Calculated properties

Crystal & Symmetry & Method & Result \\
\hline
cubic ErGa3 & Pm-3m & r2SCAN & ωp 7.35 eV; Fermi velocity vF (rms) 9.52 ×10⁵ m/s; ρλ 9.38 ×10⁻¹⁶ Ω m² \\
Fe2PdPt4Cu & P4mm & r2SCAN & Fe-site μ_spin magnitude (incl. SOC) 3.30 Bohr magnetons; Pd-site μ_spin magnitude (incl. SOC) 0.14 Bohr magnetons; total spin magnetization with SOC 7.69 μB per formula unit \\
monoclinic CrAu5 & Cm & r2SCAN & mean Bader basin volume V_Bader of Cr 11.6 Å³; mean Bader basin volume V_Bader of Au 18.4 Å³ \\
Mg3CuGa12 & P4/mmm & r2SCAN & absorption cross section per particle volume (C_abs/V) for a small sphere immersed in water, 400 to 700 nm 4.1 μm²/μm³; absorption cross section per particle volume (C_abs/V) for a small sphere immersed in water, 700 to 1350 nm 0.82 μm²/μm³ \\
tetragonal PbZrO3 & I4/mcm & HSE06 & calculated band gap 3.12 eV \\
SrHfAs2 & R3m & r2SCAN+rVV10 & E_f -1.26 eV atom⁻¹ \\
monoclinic CdC4O4·2H2O & P2_1/c & r2SCAN+rVV10 & mean Bader basin volume V_Bader of Cd 14.9 Å³; mean Bader basin volume V_Bader of H 1.5 Å³; mean Bader basin volume V_Bader of C 7.1 Å³; mean Bader basin volume V_Bader of O 16.2 Å³ \\
monoclinic Bi2ScCrO6 & P2_1/c & r2SCAN+U & Pugh's ratio B/G 2.22; longitudinal sound velocity vL 5.88 km s⁻¹; speed of sound (transverse waves) 3.12 km s⁻¹; average acoustic velocity 3.48 km s⁻¹; T_Debye 449 K; minimum lattice thermal conductivity κ_min 1.3 W m-1 K-1 \\
triclinic Ca4Mg3FeSi8O24 & P1 & r2SCAN+U & electron band mass 14.00 m_0 \\
Ba2Pt3SnO12 & Cm & r2SCAN & crystal density 7.54 g/cm3 \\
monoclinic Tl2CS3 & C2/c & r2SCAN+rVV10 & number of electrons in occupied 6s states per Tl atom 1.9; occupied Tl 6s band centre relative to the VBM -4.06 eV; number of electrons in occupied 6p states per Tl atom 1.0; number of electrons in occupied 2p states per C atom 3.1; number of electrons in occupied 3p states per S atom 4.3; occupied S 3p band centre relative to the VBM -2.57 eV \\
monoclinic RaCeBr4 & C2/c & r2SCAN+U & Ce-site μ_spin magnitude (incl. SOC) 1.32 Bohr magnetons \\
monoclinic Hf2CoGe2 & C2/m & r2SCAN & reflectance at 450 nm 45 %; reflectance at 550 nm 48 %; reflectance at 633 nm 51 %; reflectance at 650 nm 51 % \\
tetragonal Cs2Li2TiS4 & P4_2/mcm & r2SCAN+rVV10 & zz component of the Cs electric-field-gradient tensor in its principal axis system -2.54 ×10²¹ V/m²; EFG asymmetry parameter η at the Cs site 0.57; Cs quadrupolar coupling constant CQ (absolute value) 0.211 MHz; frequency of the uppermost Cs NQR line 0.044 MHz; zz component of the Li electric-field-gradient tensor in its principal axis system 0.068 ×10²¹ V/m²; EFG asymmetry parameter η at the Li site 0.66 \\
monoclinic NiPt & P2/m & r2SCAN & elastic modulus c11 380 GPa; elastic modulus c12 144 GPa; elastic modulus c13 141 GPa; elastic modulus c22 388 GPa; elastic modulus c23 161 GPa; elastic modulus c33 347 GPa \\
monoclinic InSeS & P2_1/c & r2SCAN+rVV10 shifted to the HSE06 gap & calculated excess of the optical onset over the energy gap 0.37 eV; lowest photon energy with direct absorption coefficient α_dir ≥ 10 μm⁻¹ 2.80 eV; α_direct at λ = 589 nm 0.00 per μm; photovoltaic efficiency limit of a 0.5 μm film from direct optical transitions 10.8 % \\
Sc4RhZn2In & R-3m & r2SCAN & zz component of the Rh electric-field-gradient tensor in its principal axis system 5.86 ×10²¹ V/m²; EFG asymmetry parameter η at the Rh site 0.00; zz component of the Zn electric-field-gradient tensor in its principal axis system 0.72 ×10²¹ V/m²; EFG asymmetry parameter η at the Zn site 0.00; Zn quadrupolar coupling constant CQ (absolute value) 2.13 MHz; frequency of the uppermost Zn NQR line 0.639 MHz \\
HfTiAs & I4/mmm & r2SCAN & average partial charge on hafnium by Bader partitioning 1.23 e; average partial charge on titanium by Bader partitioning 0.74 e; average partial charge on arsenic by Bader partitioning -1.97 e \\
monoclinic CeCo2Cl8 & C2/c & r2SCAN+U+rVV10 & calculated band gap 0.94 eV \\
orthorhombic Ag2FeSnSe4 & Pmn2_1 & r2SCAN+rVV10 & maximum spin moment within an atomic sphere 3.31 Bohr magnetons; energy of the most stable non-altermagnetic spin configuration with respect to the most stable altermagnetic one -8.4 meV per magnetic atom \\
monoclinic LaMg9Pd3 & C2/m & r2SCAN & unscreened free-electron (Drude) plasma energy 3.69 eV; minimum unscreened ħω_p over polarizations 3.43 eV; energy of the lowest plasmon mode 10.63 eV; plasmonic quality factor −ε1/ε2 at 633 nm 0.89; solar absorptance of an opaque sample 27 %; visible light transmittance of a 10 nm film 34 % \\
libethenite-type Co2(PO4)(OH) & - & r2SCAN+U & average partial charge on cobalt by Bader partitioning 1.45 e; average partial charge on hydrogen by Bader partitioning 0.59 e; average partial charge on phosphorus by Bader partitioning 3.87 e; average partial charge on oxygen by Bader partitioning -1.47 e \\
monoclinic Ba3Pt4Zn7 & C2/m & r2SCAN & number of electrons in occupied 5p states per Ba atom 6.0; DOS-weighted average of E − EF over occupied Ba 5p states -13.98 eV; number of electrons in occupied 5d states per Pt atom 9.4; DOS-weighted average of E − EF over occupied Pt 5d states -3.20 eV; number of electrons in occupied 3d states per Zn atom 10; DOS-weighted average of E − EF over occupied Zn 3d states -7.51 eV \\
hexagonal La3FeWO6S3 & P6_3/m & r2SCAN & average volume per atom 15.4 Å³ per atom \\
orthorhombic LiCdPO4 & Pnma & r2SCAN & electron effective mass me* along the a direction 0.43 m_0; electron effective mass along b 0.43 m_0; electron effective mass me* along the c direction 0.58 m_0 \\
triclinic C14H6Br2O2 & P-1 & r2SCAN+rVV10 & nearest-neighbour C–H distance 1.08 Å; nearest-neighbour C–O distance 1.22 Å; nearest-neighbour C–C distance 1.38 Å; nearest-neighbour C–Br distance 1.89 Å \\
hexagonal RaGdSi4N7 & P6_3mc & HSE06 & calculated band gap 3.98 eV \\
monoclinic C8H5NiS5 & P2_1 & r2SCAN+rVV10 & mean Bader basin volume V_Bader of Ni 12.1 Å³; mean Bader basin volume V_Bader of C 10.6 Å³; mean Bader basin volume V_Bader of H 6.2 Å³; mean Bader basin volume V_Bader of S 26.2 Å³ \\
orthorhombic TlZnP3O9 & Pbcm & r2SCAN & crystal density 4.22 g/cm3 \\
orthorhombic Y6CuZn5 & Immm & r2SCAN & imaginary part of the interband dielectric function at 3 eV 12; imaginary part of the interband dielectric function at 5 eV 4.8 \\
orthorhombic Tl3CoCl6 & Cmc2_1 & r2SCAN+U+rVV10 & total magnetic moment per atom 0.40 μ_B/atom \\
tetragonal HfMoCu & P4/nmm & r2SCAN & absorption cross section per particle volume (C_abs/V) for a small sphere immersed in water, 400 to 700 nm 8.9 μm²/μm³; absorption cross section per particle volume (C_abs/V) for a small sphere immersed in water, 700 to 1350 nm 4.8 μm²/μm³ \\